Computed values

Calculations on valence-band holes in BiSrSbO6 (P-31c) with r2SCAN + SOC (remark: The holes are so heavy that they may hop rather than move in bands, which the calculation assumes) yield a Seebeck coefficient at 300 K (doping 1e+18 per cm³) of 740 μV/K, a Seebeck coefficient at 300 K (doping 1e+19 per cm³) of 542 μV/K, a Seebeck coefficient at 300 K (doping 1e+20 per cm³) of 344 μV/K and a Seebeck coefficient at 300 K (doping 1e+21 per cm³) of 151 μV/K.
With HSE06 + SOC, we obtain for valence-band holes in Pt3Li4Si (R32) a Seebeck coefficient at 300 K (doping 1e+18 per cm³) of 0 μV/K, a Seebeck coefficient at 300 K (doping 1e+19 per cm³) of 0 μV/K, a Seebeck coefficient at 300 K (doping 1e+20 per cm³) of 0 μV/K and a Seebeck coefficient at 300 K (doping 1e+21 per cm³) of 3 μV/K.
Calculations on electrons in GaAl(BO3)2 (R-3) with HSE06 + SOC yield a Seebeck coefficient at 300 K (doping 1e+18 per cm³) of -530 μV/K, a Seebeck coefficient at 300 K (doping 1e+19 per cm³) of -333 μV/K, a Seebeck coefficient at 300 K (doping 1e+20 per cm³) of -148 μV/K and a Seebeck coefficient at 300 K (doping 1e+21 per cm³) of -34 μV/K.
With r2SCAN + SOC, we obtain for conduction electrons in TiSi2O6 (C2/c) (remark: The electrons are so heavy that they may hop rather than move in bands, which the calculation assumes) a Seebeck coefficient at 300 K (doping 1e+18 per cm³) of -785 μV/K, a Seebeck coefficient at 300 K (doping 1e+19 per cm³) of -586 μV/K, a Seebeck coefficient at 300 K (doping 1e+20 per cm³) of -387 μV/K and a Seebeck coefficient at 300 K (doping 1e+21 per cm³) of -184 μV/K.